- α-cristobalite SiO₂(101) surface with 4.9 single silanol groups per nm², band of the symmetric C-H stretch of CH3 bonded to N (4 modes per cell) at the reacting site after the step O-SiMe3* + SiH(NMe2)3 → O-SiH(NMe2)2* + SiMe3(NMe2) (earlier: SiMe3(NMe2) binds at O-H and loses NMe2 as HNMe2), A_cell = 1.6 nm²: r2SCAN+rVV10 (remark: such values missed their lab check in r2SCAN+rVV10; the product may have lower forms) harmonic wavenumber (intensity-weighted mean) 2968 cm-1, anharmonic wavenumber (Morse estimate) 2836 cm-1, harmonic wavenumber with D in place of H 2132 cm-1